First-principles data

[r2SCAN] amorphous In-Ga-Zn oxide (In:Ga:Zn = 3:2:1), O atom (bonded to 3 In; 1.90 Å from the defect) at interstitial H (charge +1; as a hydroxyl; nearest metals Ga at 2.4 Å, In at 2.5 Å, In at 2.8 Å, In at 2.9 Å and In at 3.0 Å) (remark: not checked against measurements; a learned potential made the glass; without the cell's charged background, about 0.2 eV higher per unit of positive charge; with the core hole its sign may differ): initial-state chemical shift of the O 1s binding energy from its mean in the defect-free film = -0.01 eV, O 1s binding energy shift in the initial-state approximation, relative to the same atom without the defect = 0.43 eV
[r2SCAN] a-InGaZnO4 (low density, 4.75 g/cc), O atom (bonded to 1 Ga and 2 Zn; 3.59 Å from the defect) at an O vacancy (charge 0; the missing O was bonded to 2 In and 1 Ga; nearest metals In at 1.5 Å, Ga at 1.7 Å, Zn at 2.5 Å, In at 2.7 Å and Ga at 3.0 Å) (remark: not checked against measurements; a learned potential made the glass; includes a lasting rearrangement of the glass; with the core hole its sign may differ): initial-state chemical shift of the O 1s binding energy from its mean in the defect-free film = -0.83 eV, O 1s binding energy shift in the initial-state approximation, relative to the same atom without the defect = 0.01 eV
[r2SCAN] amorphous In-Zn oxide (In:Zn = 2:1), O atom (bonded to 4 In; 3.95 Å from the defect) at interstitial H (charge +1; as a hydroxyl; nearest metals Zn at 2.4 Å, In at 2.8 Å, In at 2.8 Å, In at 2.9 Å and In at 3.2 Å) (remark: not checked against measurements; a learned potential made the glass; without the cell's charged background, about 0.2 eV higher per unit of positive charge; with the core hole its sign may differ): initial-state chemical shift of the O 1s binding energy from its mean in the defect-free film = -0.12 eV, O 1s binding energy shift in the initial-state approximation, relative to the same atom without the defect = 0.07 eV
[r2SCAN] a-Ga-Zn-O (cation ratio Ga:Zn = 1:1), O atom (neighbours Ga at 1.88 Å (which has 4 O), Ga at 1.88 Å (4 O), Ga at 1.89 Å (4 O); 2.84 Å from the defect) at an O vacancy holding one H (charge +1; as H on metal; the missing O was bonded to 1 Ga and 3 Zn; nearest metals Zn at 2.0 Å, Zn at 2.0 Å, Ga at 2.1 Å, Zn at 2.1 Å and Ga at 3.2 Å) (remark: not checked against measurements; a learned potential made the glass; without the cell's charged background, about 0.2 eV higher per unit of positive charge; with the core hole its sign may differ): initial-state chemical shift of the O 1s binding energy from its mean in the defect-free film = 0.48 eV, O 1s binding energy shift in the initial-state approximation, relative to the same atom without the defect = 0.63 eV
[r2SCAN] amorphous In-Ga oxide (In:Ga = 1:2), O atom (bonded to 1 In and 2 Ga; 2.50 Å from the defect) at interstitial H (charge -1; as H on metal; nearest metals Ga at 1.6 Å, Ga at 2.2 Å, Ga at 2.6 Å, In at 2.8 Å and Ga at 3.1 Å) (remark: not checked against measurements; a learned potential made the glass; usually not the lowest form at this charge; without the cell's charged background, about 0.2 eV higher per unit of positive charge; with the core hole its sign may differ): initial-state chemical shift of the O 1s binding energy from its mean in the defect-free film = -0.24 eV, O 1s binding energy shift in the initial-state approximation, relative to the same atom without the defect = -0.12 eV
[r2SCAN] amorphous form of Ga2O3, O atom (bonded to 3 Ga; 3.06 Å from the defect) at an O vacancy holding one H (charge -1; as H on metal; the missing O was bonded to 3 Ga; nearest metals Ga at 1.4 Å, Ga at 1.7 Å, Ga at 2.1 Å, Ga at 3.1 Å and Ga at 3.5 Å) (remark: not checked against measurements; a learned potential made the glass; metals trap two of the electrons; without the cell's charged background, about 0.2 eV higher per unit of positive charge; with the core hole its sign may differ): initial-state chemical shift of the O 1s binding energy from its mean in the defect-free film = 0.13 eV, O 1s binding energy shift in the initial-state approximation, relative to the same atom without the defect = -0.19 eV
[r2SCAN] a-Ga-Zn-O (cation ratio Ga:Zn = 2:1), O atom (bonded to 1 Ga and 2 Zn; 3.19 Å from the defect) at an O vacancy (charge 0; the missing O was bonded to 3 Ga; nearest metals Ga at 1.3 Å, Ga at 1.8 Å, Ga at 2.9 Å, Zn at 3.4 Å and Ga at 3.5 Å) (remark: not checked against measurements; a learned potential made the glass; includes a lasting rearrangement of the glass; with the core hole its sign may differ): initial-state chemical shift of the O 1s binding energy from its mean in the defect-free film = -0.56 eV, O 1s binding energy shift in the initial-state approximation, relative to the same atom without the defect = -0.07 eV
[r2SCAN] a-In-Ga-O (cation ratio In:Ga = 3:1), O atom (bonded to 4 In; 3.56 Å from the defect) (the lower in shift of 2 such) at an O vacancy (charge 0; the missing O was bonded to 2 In and 1 Ga; nearest metals In at 1.9 Å, In at 2.1 Å, Ga at 2.1 Å, In at 3.4 Å and In at 3.5 Å) (remark: not checked against measurements; a learned potential made the glass; it may ionize in a larger cell; with the core hole its sign may differ): initial-state chemical shift of the O 1s binding energy from its mean in the defect-free film = -0.35 eV, O 1s binding energy shift in the initial-state approximation, relative to the same atom without the defect = -0.14 eV
[r2SCAN] amorphous indium gallium zinc oxide with an atomic ratio of In:Ga:Zn = 4:1:1, O atom (bonded to 4 In; 2.47 Å from the defect) at interstitial H (charge -1; as H on metal; nearest metals Ga at 1.6 Å, In at 2.8 Å, In at 3.1 Å, In at 3.3 Å and Ga at 3.3 Å) (remark: not checked against measurements; a learned potential made the glass; usually not the lowest form at this charge; without the cell's charged background, about 0.2 eV higher per unit of positive charge; with the core hole its sign may differ): initial-state chemical shift of the O 1s binding energy from its mean in the defect-free film = -0.85 eV, O 1s binding energy shift in the initial-state approximation, relative to the same atom without the defect = -0.06 eV
[r2SCAN] amorphous indium gallium zinc oxide with an atomic ratio of In:Ga:Zn = 2:3:1, O atom (bonded to 3 In and 1 Zn; 3.15 Å from the defect) at an O vacancy holding one H (charge +1; as H on metal; the missing O was bonded to 2 In and 2 Ga; nearest metals In at 2.1 Å, Ga at 2.2 Å, Ga at 2.4 Å, In at 2.5 Å and Zn at 2.9 Å) (remark: not checked against measurements; a learned potential made the glass; without the cell's charged background, about 0.2 eV higher per unit of positive charge; with the core hole its sign may differ): initial-state chemical shift of the O 1s binding energy from its mean in the defect-free film = 0.44 eV, O 1s binding energy shift in the initial-state approximation, relative to the same atom without the defect = -0.05 eV
[r2SCAN] amorphous In-Ga-Zn oxide (In:Ga:Zn = 1:4:1), O atom (bonded to 3 Ga; 3.98 Å from the defect) at an O vacancy (charge +2; the missing O was bonded to 1 In and 2 Ga; nearest metals In at 1.8 Å, Ga at 2.2 Å, Ga at 2.5 Å, In at 3.2 Å and Ga at 3.5 Å) (remark: not checked against measurements; a learned potential made the glass; includes a lasting rearrangement of the glass; without the cell's charged background, about 0.2 eV higher per unit of positive charge; with the core hole its sign may differ): initial-state chemical shift of the O 1s binding energy from its mean in the defect-free film = -0.03 eV, O 1s binding energy shift in the initial-state approximation, relative to the same atom without the defect = 0.20 eV
[r2SCAN] amorphous Ga-Zn oxide (Ga:Zn = 1:2), O atom (bonded to 4 Zn; 2.94 Å from the defect) at an O vacancy (charge 0; the missing O was bonded to 1 Ga and 3 Zn; nearest metals Ga at 1.4 Å, Zn at 2.0 Å, Zn at 2.4 Å, Zn at 2.5 Å and Ga at 3.4 Å) (remark: not checked against measurements; a learned potential made the glass; includes a lasting rearrangement of the glass; with the core hole its sign may differ): initial-state chemical shift of the O 1s binding energy from its mean in the defect-free film = -0.32 eV, O 1s binding energy shift in the initial-state approximation, relative to the same atom without the defect = -0.09 eV
[r2SCAN] a-In-Ga-O (cation ratio In:Ga = 2:1), O atom (bonded to 2 In and 2 Ga; 3.91 Å from the defect) at an O vacancy holding two H (charge +2; as one H on metal and a hydroxyl; the missing O was bonded to 4 In; nearest metals In at 2.1 Å, In at 2.2 Å, In at 2.5 Å, In at 2.6 Å and Ga at 3.6 Å) (remark: not checked against measurements; a learned potential made the glass; without the cell's charged background, about 0.2 eV higher per unit of positive charge; with the core hole its sign may differ): initial-state chemical shift of the O 1s binding energy from its mean in the defect-free film = 0.69 eV, O 1s binding energy shift in the initial-state approximation, relative to the same atom without the defect = 0.20 eV